Calculated properties

m-zirconium(IV) oxide, F-for-O substitution adjacent to a N-for-O substitution, charge +1, spin 1/2, on the O site with 3 Zr at a mean 2.09 Å and the O site with 3 Zr at a mean 2.09 Å, about C1 symmetry, nucleus: Zr with 5 O at 2.05 to 2.22 Å, 1 N at 2.13 Å and 1 F at 2.35 Å, 2.13 Å from the atom with the most spin | PBEsol on HSE06 geometries (remark: this charge is never the stable one; the isotropic part lacks core polarization) | b(⁹¹Zr) (axial hf coupling, A∥ = a + 2b) -0.65 MHz
zircon (ZrSiO4), Al-for-Si substitution, charge +1, spin 1, about C2 symmetry, nucleus: Zr with 8 O at 2.06 to 2.30 Å, 2.22 Å from the atom with the most spin, mean of 2 alike | HSE06 (remark: a lower, rearranged state exists; the isotropic part lacks core polarization) | b(⁹¹Zr) (axial hf coupling, A∥ = a + 2b) 0.24 MHz
HfZrO4 (Pc), F on O's site next to La on Hf's site, polar orthorhombic phase, Hf and Zr in alternate (001) planes, charge -1, spin 1/2, on the O site with 1 Hf and 2 Zr at a mean 2.11 Å, about C1 symmetry, nucleus: Zr with 6 O at 2.10 to 2.40 Å and 1 F at 2.16 Å, with the most spin | DD-PBE0 on HSE06 geometries (remark: hardly checked against measurements for such a metal; the orbital term is left out, and may be large; the isotropic part lacks core polarization) | b(⁹¹Zr) (axial hf coupling, A∥ = a + 2b) -13.3 MHz
polar orthorhombic hafnium(IV) oxide (No. 29), Zr-for-Hf substitution adjacent to a Zr-for-Hf substitution, charge -1, spin 1/2, about C1 symmetry, nucleus: Zr with 7 O at 2.08 to 2.27 Å, part of the defect and with the most spin | r2SCAN on HSE06 geometries (remark: hardly checked against measurements for such a metal; the electron may be partly the host's own; the orbital term is left out, and may be large; the isotropic part lacks core polarization; in a test radical the isotropic part was over 25% off the all-electron value) | b(⁹¹Zr) (axial hf coupling, A∥ = a + 2b) -11.4 MHz
alpha-aluminum(III) oxide (No. 167), Zr-for-Al substitution adjacent to a Zr-for-Al substitution, charge -1, spin 1/2, about Ci symmetry, nucleus: Zr with 6 O at 2.07 to 2.23 Å, part of the defect and with the most spin, mean of 2 alike | r2SCAN on HSE06 geometries (remark: hardly checked against measurements for such a metal; the orbital term is left out, and may be large; the isotropic part lacks core polarization; in a test radical the isotropic part was over 25% off the all-electron value) | b(⁹¹Zr) (axial hf coupling, A∥ = a + 2b) 9.84 MHz